[MACE-MPA-0 (machine-learned potential)] Ti₅Ir₆Cu in Immm: lowest optical phonon at the zone centre (negative if imaginary) = 50.56 cm⁻¹
[HSE06] LaRhIn₄Si₂ in P4/mmm: lowest optical phonon at the zone centre (negative if imaginary) = 52.31 cm⁻¹
[PBEsol] CsNbCl₆ in F4̄3m: lowest optical phonon at the zone centre (negative if imaginary) = 32.38 cm⁻¹, mean electronic relative permittivity = 3.007, long-wavelength refractive index (mean over directions) = 1.734, birefringence (extraordinary less ordinary index) = 0.000
[MACE-MPA-0 (machine-learned potential)] Mg₃Hg₂Se₅ in I4̄m2: lowest optical phonon at the zone centre (negative if imaginary) = 15.37 cm⁻¹
[PET-MAD-S 1.6 (machine-learned potential)] MgAu₄In₂ in I4/mmm: lowest optical phonon at the zone centre (negative if imaginary) = -97.42 cm⁻¹
[PBEsol] CaRh₂ in Fd3̄m: lowest optical phonon at the zone centre (negative if imaginary) = 95.87 cm⁻¹
[rev-vdW-DF2] GeGaSbSe in P3m1: lowest optical phonon at the zone centre (negative if imaginary) = 48.31 cm⁻¹
[PET-OMat-S (machine-learned potential)] YbNbO₄ in I4₁/amd: lowest optical phonon at the zone centre (negative if imaginary) = 62.18 cm⁻¹
[PET-MAD-S 1.6 (machine-learned potential)] CaSF₆ in C2/m: lowest optical phonon at the zone centre (negative if imaginary) = -146.2 cm⁻¹
[vdW-DF-C09] Ba₆MgHg in I4/mmm: lowest optical phonon at the zone centre (negative if imaginary) = 33.82 cm⁻¹
[PBEsol] SrHfSn₂O₆ in F4̄3m: lowest optical phonon at the zone centre (negative if imaginary) = -179.0 cm⁻¹, mean electronic relative permittivity = 5.801, long-wavelength refractive index (mean over directions) = 2.409, birefringence (extraordinary less ordinary index) = 0.000
[r2SCAN+D3(BJ)] C2N2Se in Cmce, at 6 GPa: lowest optical phonon at the zone centre (negative if imaginary) = -25.43 cm⁻¹